LDA run on BeCa (space group Pmma) (remark: doubtful: it includes the strain energy of another functional's geometry) finished: mixing energy relative to Be and Ca in the P63/mmc structure = 360.1 meV atom⁻¹